First-principles data

Task: estimate the r2SCAN result for HfMn6Al6 (Imm2).
Answer: shear modulus μ 84.9 GPa, E-modulus 199 GPa, Poisson coefficient 0.17, calculated density 5.79 g cm⁻³, bulk modulus B 101 GPa and AU 0.16

Task: estimate the r2SCAN result for Dy2FeC4 (Ibam, no. 72).
Answer: shear modulus μ 70.5 GPa, E-modulus 184 GPa, Poisson coefficient 0.30, calculated density 7.95 g cm⁻³, bulk modulus B 153 GPa and AU 1.1

Q: What does r2SCAN give for Na3MoN3 (Cc, no. 9)?
A: The shear modulus μ is 29.6 GPa, the E-modulus is 75.8 GPa, the Poisson coefficient is 0.28, the calculated density is 3.26 g cm⁻³, the bulk modulus B is 57.6 GPa and the AU is 0.65.

Task: estimate the r2SCAN+rVV10 result for ordered Sr0.5Ca0.5YSe2 (P2/m, no. 10).
Answer: shear modulus μ 41.8 GPa, E-modulus 104 GPa, Poisson coefficient 0.24, calculated density 5.06 g cm⁻³, bulk modulus B 66.8 GPa and AU 1.3

Q: What does r2SCAN+U give for Zn2CoWO6 (R3, no. 146)?
A: The shear modulus μ is 66.3 GPa, the E-modulus is 175 GPa, the Poisson coefficient is 0.32, the calculated density is 7.26 g cm⁻³, the bulk modulus B is 162 GPa and the AU is 0.19.

Task: estimate the r2SCAN result for Ni3Rh4Ge (I4/mmm, no. 139).
Answer: shear modulus μ 81.6 GPa, E-modulus 218 GPa, Poisson coefficient 0.34, calculated density 10.7 g cm⁻³, bulk modulus B 222 GPa and AU 1.4

Task: estimate the r2SCAN result for Ag3BiO4 (P-43n, no. 218).
Answer: shear modulus μ 10.7 GPa, E-modulus 31.0 GPa, Poisson coefficient 0.46, calculated density 8.59 g cm⁻³, bulk modulus B 115 GPa and AU 4.5

Task: estimate the r2SCAN result for V3Cr3Si2 (R32, no. 155).
Answer: shear modulus μ 151 GPa, E-modulus 375 GPa, Poisson coefficient 0.24, calculated density 6.35 g cm⁻³, bulk modulus B 239 GPa and AU 0.05

Task: estimate the r2SCAN+rVV10 result for rock-salt lutetium bismuthide.
Answer: shear modulus μ 41.3 GPa, E-modulus 102 GPa, Poisson coefficient 0.23, calculated density 10.9 g cm⁻³, bulk modulus B 63.4 GPa and AU 0.94

Task: estimate the r2SCAN result for mercuric sulfate (HgSO4) (Pmn21, no. 31).
Answer: shear modulus μ 21.1 GPa, E-modulus 57.6 GPa, Poisson coefficient 0.36, calculated density 6.39 g cm⁻³, bulk modulus B 65.7 GPa and AU 0.73
When HgSO4 (Pmn21) is measured, the density is 6.47 g/cm³ (rhombic, 293 K).

Task: estimate the r2SCAN+rVV10 result for La3GaI3 (I4132, no. 214).
Answer: shear modulus μ 18.3 GPa, E-modulus 46.2 GPa, Poisson coefficient 0.26, calculated density 5.61 g cm⁻³, bulk modulus B 32.1 GPa and AU 1.8

Q: What does r2SCAN+rVV10 give for SrBiAuTe3 (P21/m, no. 11)?
A: The shear modulus μ is 15.2 GPa, the E-modulus is 40.1 GPa, the Poisson coefficient is 0.32, the calculated density is 7.58 g cm⁻³, the bulk modulus B is 36.2 GPa and the AU is 2.4.